First-principles data

Formula & Symmetry & Method & Atomic volume [A^3/atom] \\
\hline
GaCrSbO6 & P4_2nm, no. 102 & r2SCAN+U & 10.3 \\
LiGdRhSb & F-43m & r²SCAN & 18.4 \\